Simulation summary

Calculations on thermal ALD of Mo on Mo(110) using MoO2I2 and H2 (doses: 10 Pa for 2 s then 100 Pa for 10 s, with 5 s purges) with a mean-field microkinetic model on r2SCAN+rVV10//rev-vdW-DF2 (worse than guessing on published processes) (remark: this model missed its lab check; saturation is unsure, as dense layers rebuild the surface; no growth of Mo; that may be false, as this functional puts deposition too far uphill) yield a net GPC (Mo, 200 °C) of 0.00 atoms/nm² and a net GPC (Mo, 300 °C) of 0.00 atoms/nm².